Rb5PdPoO2 (space group P4/mmm) / r²SCAN+rVV10 shifted to the HSE06 gap / zero-frequency electronic refractive index: 1.89 / clamped-ion dielectric permittivity ε(∞): 3.58 / real part of the complex refractive index at 589 nm: 1.99 / Δn(λ → ∞): 0.126 / 589 nm birefringence: 0.179 / threshold energy for direct absorption of 1 per micrometer: 2.82 eV
Al9 Ca2 Sr3 (space group R-3m) / DFT-r2SCAN / number of electrons in occupied 3p states per Al atom: 2.6 / mean energy of the filled aluminum 3p states measured from the Fermi level: -2.48 eV
Bi1 S4 Sc1 Tl2 (space group P2/m) / r²SCAN+rVV10 / electron band mass: 0.27 m0
S5 Si1 Y6 (space group C2/m) / DFT-r2SCAN / wavelength of the dip in R(λ): 600 nm / minimum reflectance of the dip: 14 %
SrBi5O9 (space group P1) / r²SCAN+rVV10 / computed bandgap energy: 0.00 eV
RaHI (space group P4/nmm) / r²SCAN+rVV10 / VB1–VB2 splitting: 0.91 eV
KHg2Np3Cl12 (space group C2/m) / r²SCAN+U / energy above hull (E_hull): 199 meV/atom / ρ_calc: 3.13 g/cc
BaIr2As2 (space group C2/c) / DFT-r2SCAN / computed bandgap energy: 0.00 eV